Simulation summary

Ga2AlN2P (space group Imm2, orthorhombic) was studied in DFT-PBEsol, where its average volume per atom equals 13.7 Å^3/atom.
Y4Cu4O4SSe3 (space group P4mm) was studied in DFT-PBEsol, where its B_0 equals 94 GPa.
Ag4LiI5 (space group R-3m, rhombohedral) was studied in DFT-r2SCAN, where its a-axis lattice constant equals 4.325 Å, its unit-cell parameter c equals 52.85 Å, its crystal density equals 6.243 g/cm^3 and its nearest-neighbor distance averaged over all atoms equals 3.051 Å.
Within MACE-MPA-0 (machine-learned potential), Al4NPSb2 (space group Pm, monoclinic) is found to have a lowest zone-center optical phonon frequency (negative if imaginary) of 62.08 cm^-1.